Calculated properties

According to DFT (r2SCAN), SrCuTeF [P4/nmm] (-2.4% uniaxial strain along [100]) has a one-third of the trace of the high-frequency dielectric tensor of 6.013 and an orientationally averaged refractive index in the long-wavelength limit of 2.452.
At the DFT (r2SCAN) level, MgGa2S2Te2 [C2] shows a one-third of the trace of the high-frequency dielectric tensor of 6.278 and an orientationally averaged refractive index in the long-wavelength limit of 2.506.
According to SOGGA, LiZrPdGa [F-43m] (remark: doubtful) has a one-third of the trace of the high-frequency dielectric tensor of 20.20 and an orientationally averaged refractive index in the long-wavelength limit of 4.495.
At the DFT (r2SCAN) level, ZrTi3N4O2 [Amm2] shows a one-third of the trace of the high-frequency dielectric tensor of 7.135 and an orientationally averaged refractive index in the long-wavelength limit of 2.671.
According to DFT (r2SCAN), Rb2HfBr6 [I4/m] has a one-third of the trace of the high-frequency dielectric tensor of 3.148, an orientationally averaged refractive index in the long-wavelength limit of 1.774 and a birefringence Δn (ne − no) of -0.002.
According to r2SCAN+D3(BJ)-ATM, chalcopyrite AgGaS2 [I-42d] has a one-third of the trace of the high-frequency dielectric tensor of 6.251 and an orientationally averaged refractive index in the long-wavelength limit of 2.500. Experiment gives it an electronic permittivity of 5.7 (chalcopyrite) and a refractive index of 2.32 (chalcopyrite).
According to AK13, Ba2CuAgO3 [Cm] has a one-third of the trace of the high-frequency dielectric tensor of 3.849 and an orientationally averaged refractive index in the long-wavelength limit of 1.962.
According to DFT (PBEsol), Sr6Al4AsP7 [P1] (remark: doubtful) has a one-third of the trace of the high-frequency dielectric tensor of 8.707 and an orientationally averaged refractive index in the long-wavelength limit of 2.951.
According to DFT (r2SCAN), cubic CaGeO3 perovskite has a one-third of the trace of the high-frequency dielectric tensor of 3.949, an orientationally averaged refractive index in the long-wavelength limit of 1.987 and a birefringence Δn (ne − no) of 0.000.
At the AK13 level, Pb3O4 [Pbam] shows a one-third of the trace of the high-frequency dielectric tensor of 5.394 and an orientationally averaged refractive index in the long-wavelength limit of 2.322. Measurements on Pb3O4 (minium, P42/mbc) find a refractive index of 2.4 (at 589 nm).
According to r2SCAN+D4, wurtzite-derived Mg2PN3 has a one-third of the trace of the high-frequency dielectric tensor of 3.970 and an orientationally averaged refractive index in the long-wavelength limit of 1.992.
At the DFT (PBEsol) level, Ag2Cu2TiTe4 [I-42m] (remark: doubtful) shows a one-third of the trace of the high-frequency dielectric tensor of 11.70 and an orientationally averaged refractive index in the long-wavelength limit of 3.420.
At the r2SCAN+D3(BJ) level, BaSrCa2O8 [C2/m] shows a one-third of the trace of the high-frequency dielectric tensor of 3.291 and an orientationally averaged refractive index in the long-wavelength limit of 1.814.
According to r2SCAN+D3(BJ), MoW2N6 [C222] (at p = 0.5 GPa) (remark: doubtful) has a one-third of the trace of the high-frequency dielectric tensor of 10.10 and an orientationally averaged refractive index in the long-wavelength limit of 3.178.
At the r2SCAN+D3(BJ) level, NaAg3HfS4 [P-43m] shows a one-third of the trace of the high-frequency dielectric tensor of 4.731, an orientationally averaged refractive index in the long-wavelength limit of 2.175 and a birefringence Δn (ne − no) of 0.000.
At the DFT (PBEsol) level, Mg7BeSe8 [P3m1] shows a one-third of the trace of the high-frequency dielectric tensor of 4.938, an orientation-averaged phonon thermal conductivity at 300 K of 8.746 W/m-K, a lattice thermal conductivity perpendicular to the c axis at 300 K of 8.553 W/m-K, a c-axis lattice thermal conductivity at 300 K of 9.131 W/m-K, a directionally averaged lattice thermal conductivity at 300 K without isotope scattering of 9.182 W/m-K and an orientationally averaged refractive index in the long-wavelength limit of 2.222.
At the DFT (PBEsol) level, Li4SrN2 [I41/amd] (remark: doubtful) shows a one-third of the trace of the high-frequency dielectric tensor of 6.453, an orientation-averaged phonon thermal conductivity at 300 K of 7.654 W/m-K, a lattice thermal conductivity perpendicular to the c axis at 300 K of 9.932 W/m-K, a c-axis lattice thermal conductivity at 300 K of 3.098 W/m-K, a directionally averaged lattice thermal conductivity at 300 K without isotope scattering of 7.869 W/m-K and an orientationally averaged refractive index in the long-wavelength limit of 2.540.
According to DFT (r2SCAN), CsMgCuSe2 [Cmme] has a one-third of the trace of the high-frequency dielectric tensor of 4.425 and an orientationally averaged refractive index in the long-wavelength limit of 2.104.
At the DFT (PBEsol) level, Ga2Al2As3Sb [Fmm2] (remark: doubtful) shows a one-third of the trace of the high-frequency dielectric tensor of 12.69 and an orientationally averaged refractive index in the long-wavelength limit of 3.562.
At the DFT (r2SCAN) level, MgCdS2 [Cm] shows a one-third of the trace of the high-frequency dielectric tensor of 4.513 and an orientationally averaged refractive index in the long-wavelength limit of 2.124.
According to DFT (LDA), Ca2NI [P6_3/mmc] has a one-third of the trace of the high-frequency dielectric tensor of 5.797, an orientationally averaged refractive index in the long-wavelength limit of 2.408 and a birefringence Δn (ne − no) of 0.008.
According to r2SCAN+D3(BJ)-ATM, GeSe2 [I-42d] (biaxially strained by +1.5% in the (110) plane) has a one-third of the trace of the high-frequency dielectric tensor of 6.462 and an orientationally averaged refractive index in the long-wavelength limit of 2.542. Experiment gives unstrained GeSe2 (phase not stated) a refractive index of 2.65 (at 589 nm, least principal value).
At the DFT (r2SCAN) level, Na2LiTlI4 [Cmmm] shows a one-third of the trace of the high-frequency dielectric tensor of 3.891 and an orientationally averaged refractive index in the long-wavelength limit of 1.973.
According to DFT (r2SCAN), SrPdO3 [P63mc] has a one-third of the trace of the high-frequency dielectric tensor of 5.268 and an orientationally averaged refractive index in the long-wavelength limit of 2.295.
According to DFT (r2SCAN), ZrTi2Ni3Si3 [P3m1] (remark: doubtful) has a one-third of the trace of the high-frequency dielectric tensor of 19.16 and an orientationally averaged refractive index in the long-wavelength limit of 4.378.
According to SG4, Ag2PtF6 [R-3] ([1-100], [0001] shear strain component = +1.5%) has a one-third of the trace of the high-frequency dielectric tensor of 3.313 and an orientationally averaged refractive index in the long-wavelength limit of 1.820.
According to DFT (PBEsol), HgP2 [Pna2_1] (+1.5% uniaxial deformation along [001], cell otherwise fixed) (remark: doubtful) has a one-third of the trace of the high-frequency dielectric tensor of 13.30 and an orientationally averaged refractive index in the long-wavelength limit of 3.647.
At the DFT (PBEsol) level, Cd2Zn3S2Se3 [Imm2] (biaxially strained by +1% in the (001) plane) (remark: doubtful) shows a one-third of the trace of the high-frequency dielectric tensor of 7.176 and an orientationally averaged refractive index in the long-wavelength limit of 2.679.
At the DFT (PBEsol) level, SrBe2P2 [I4/mmm] (remark: doubtful) shows a one-third of the trace of the high-frequency dielectric tensor of 11.96 and an orientationally averaged refractive index in the long-wavelength limit of 3.459.
According to AM05, AgBC4P2N2 [Cmm2] has a one-third of the trace of the high-frequency dielectric tensor of 3.099 and an orientationally averaged refractive index in the long-wavelength limit of 1.760.
At the DFT (r2SCAN) level, Li2ThSnSe4 [P2/m] (biaxially strained by -2% in the (001) plane) (remark: doubtful) shows a one-third of the trace of the high-frequency dielectric tensor of 8.052 and an orientationally averaged refractive index in the long-wavelength limit of 2.838.
At the AK13 level, TaIrSi [F-43m] shows a one-third of the trace of the high-frequency dielectric tensor of 16.57, an orientationally averaged refractive index in the long-wavelength limit of 4.071 and a birefringence Δn (ne − no) of 0.000.